Computed values

Q: What does vdW-DF give for TiIr2 [Cmmm]?
A: The ΔHf is -0.8 eV/atom.

Task: estimate the HSE06 result for Ag2PdS2 [Cmc21] (remark: doubtful: it relaxed to a cell whose proportions differ from the given one's by over 8%).
Answer: CBM effective mass 0.29 m_e

Q: What does r2SCAN give for RbGaF4 [P4/mmm]?
A: The computed direct band gap is 6.776 eV.

Task: estimate the MS-B86bl result for V2MoIr [P4/mmm] (remark: doubtful: it includes the strain energy of another functional's geometry).
Answer: ΔHf -0.4 eV/atom

Task: estimate the PBEsol result for HfTaWMo [Pm].
Answer: min. optical phonon freq. at Γ (imag. as negative) 113.5 1/cm, electron-phonon coupling strength λ 0.657 and electron mean free path at 300 K 4.630 nm

Q: What does M11 give for Ca2SbI [R-3m] (on the lattice of Pb2SbI)?
A: The computed band gap Eg is 6.1 eV.

Task: estimate the rVV10 result for Mg2ZnI6 [C2/m] (on the lattice of Mg2CdI6).
Answer: computed band gap Eg 2.0 eV

Task: estimate the SevenNet-0 (machine-learned potential) result for NbAuLi [Cmme] (with the lattice vectors of NbAuAg) (remark: doubtful: it relaxed to a cell whose proportions differ from the given one's by over 8%).
Answer: min. optical phonon freq. at Γ (imag. as negative) 34.46 1/cm